[r2SCAN + Boltzmann transport with a constant mean free path] orthorhombic NaSi6 in Cmcm, r2SCAN structure, axes a < b < c (remark: this method missed its lab check; so anisotropic that a polycrystal's value can lie far from the mean): ordinary Hall coefficient R0 at 295 K in a weak field parallel to a (negative for electron-like carriers) = -13.4 ×10⁻¹⁰ m³/C, ordinary RH (B ∥ b, B → 0, 295 K) = -4.99 ×10⁻¹⁰ m³/C, low-field ordinary RH (295 K, H ∥ c) = -0.063 ×10⁻¹⁰ m³/C, low-field ordinary Hall constant at 295 K, averaged over field directions (positive if hole-like) = -6.15 ×10⁻¹⁰ m³/C
[r2SCAN+rVV10] β-Si3N4(0001) with respective NH2 and NH surface densities of 6.0 and 6.0 nm⁻², reaction N-H* + SiMe3(NHSiMe3) → N-SiMe2(NHSiMe3)* + CH4 (first ligand exchange), 1.50 nm² cell: vacuum-referenced highest occupied level of the unreacted slab = -4.24 eV, slab LUMO energy relative to vacuum before the reaction step = -0.54 eV, change in outward electric dipole moment per cell on forming the activated complex from the unreacted surface = -0.57 e Å
[one-shot HSE06 on r2SCAN+rVV10 orbitals and geometries] M-phase (P21/c) ZrO2 (-111) film with 6 layers of metal ions and vacuum on both sides, bare, doped with 1 Al for Zr and 1 interstitial H per 44 Å² cell, dopants in the second cation layer (remark: not checked against measurements; the k-mesh can miss a band edge): IE (dopant-side face) = 7.63 eV, ionization energy at the surface far from the dopants = 7.47 eV, electron affinity of the surface near the dopants = 2.64 eV, E_vac − E_CBM at the far surface = 2.48 eV, calculated electronic band gap (counting any surface states) = 4.99 eV
[r2SCAN+rVV10//PBE0-D3(BJ)] the gas-phase reaction Al(N(CH3)2)F2 → Al(CH3N)F2 + CH3 (remark: not checked against measurements): heat of reaction, ΔH, at 298 K = 339.4 kJ mol⁻¹
[optB88-vdW//r2SCAN+rVV10] model SiOCH: methylated a-SiO2, 2.8 Si-CH3 nm⁻², 1.4 OH nm⁻², reaction O-H* + SiH3Cl → O-SiH2Cl* + H2, 1.45 nm² cell (remark: r2SCAN+rVV10 missed its lab check on barriers; one patch of a glass that a learned potential made; the slab may have a lower form): barrier height measured from the adsorbed state = 1.62 eV, energy of the transition state with respect to the separated reactants = 1.04 eV
[r2SCAN-D4//ωB97X-D3(BJ)] the gas-phase dissociative ionization e⁻ + CHBr2 → CHBr⁺ + Br + 2 e⁻ (remark: not checked against measurements): thermochemical onset at 0 K = 12.09 eV
[HSE06+D3(BJ)//r2SCAN+rVV10] 4-atom tantalum cluster supported on hydroxylated α-Al2O3(0001) bearing 15.3 bridging OH per square nanometre, unreacted with the surface (remark: the same calculation in r2SCAN+rVV10 missed its lab check; rests on an intact structure that is metastable against reacting with the surface; the flat form isn't level): energy of the heaped or upright form less the flat-lying form = -0.61 eV
[transition-state theory on HSE06-D3(BJ)//r2SCAN+rVV10] Si(100)(2×1)-F, one F atop each dimer atom, etch step F2(g) → F (on a further Si) + F (on its neighbour Ge and a further Si), with the surface's Ge-Si parted (the first reaction of F2 near the Si-Ge dimer bond of (*Ge)2(*GeF)SiF; Ge in place of three of the site's Si neighbours), 1.18 nm² cell (remark: r2SCAN+rVV10 missed its lab check on barriers; another bond may react more easily): log10 of the reaction rate per free site (s⁻¹) from the gas at 1 Torr and 25 °C = 0.6, log10 of the reaction rate per free site (s⁻¹) from the gas at 1 Torr and 250 °C = 1.8, log10 of the reaction rate per free site (s⁻¹) from the gas at 1 Torr and 600 °C = 2.6
[r2SCAN+rVV10] otherwise H-covered 4H-SiC(0001), reaction SiH2(g) → SiH2* (addition to dangling bonds; one Si atom bonds to the bare site) at a bare Si atom, a neighbouring Si bears H, 0.98 nm² cell (remark: a structure isn't fully relaxed): change in the product's energy relative to the separated reactants on including ZPE = 0.12 eV
[B2GP-PLYP-D3(BJ)//ωB97X-D3(BJ)] gaseous PtO3, name: platinum trioxide (remark: not checked against measurements): electron affinity (vertical) = 2.66 eV, EA_adiab = 2.95 eV, VDE of the anion = 3.93 eV
[ωB97X-D3(BJ)] gas-phase silyl group transfer between WCl5 and SiH4 producing W(SiH3)Cl4 and HCl: length of the newly formed W–Si bond in the first product = 2.54 Å, first-product Mayer bond order for the newly created W–Si bond = 0.95, Hirshfeld partial charge on the W atom of the first product = 0.41 e, H-Cl distance (new bond, second product) = 1.28 Å, Mayer bond order of the new H-Cl bond in the second product = 0.99
[HSE06] Cu2O in Pn-3m, W on Cu's site (remark: a charge may not be stable): highest thermodynamically stable charge state = 2 e